Simulation summary

wurtzite AlN [P63mc], Ge–Hf defect pair (Ge_Al–Hf_Al), charge +1, spin 1/2, about C1 symmetry, nucleus: Al with 4 N at 1.87 to 1.90 Å, 3.15 Å from the atom with the most spin by DD-PBE0 on HSE06 geometries (remark: this charge is never the stable one; the isotropic part lacks core polarization) → isotropic component of the aluminum-27 hyperfine interaction 18.6 MHz, b(²⁷Al) = (A∥ − A_iso)/2 1.47 MHz